Computed values

MS2 run on ordered Mg₀.₅Hg₀.₅Se [P2₁/m] finished: calculated Eg^dir = 0.801 eV
DFT (PBEsol) run on AsCdGe₂MgP₃ [P1] finished: calculated Eg^dir = 1.043 eV
GW (G₀W₀@r2SCAN) run on BeMg₃S₃Te [R3m] finished: calculated Eg^dir = 3.506 eV
DFT (PBEsol) run on Al₂Cu₃O₆Sc [P-3m1] finished: calculated Eg^dir = 2.037 eV
GW (G₀W₀@r2SCAN) run on InAl2P2As [I-4m2], -4.5% biaxial strain in the (110) plane finished: calculated Eg^dir = 2.204 eV
r2SCAN+SOC run on Be₂Hg₂S₅Zn [I-4m2], -3.6% [110] uniaxial strain finished: calculated Eg^dir = 1.329 eV
SOGGA run on CS₂ [Cmce], external pressure of 6 GPa finished: calculated Eg^dir = 2.045 eV
optPBE-vdW run on ordered Mg₀.₇₅Zn₀.₂₅O [Imm2] finished: calculated Eg^dir = 2.833 eV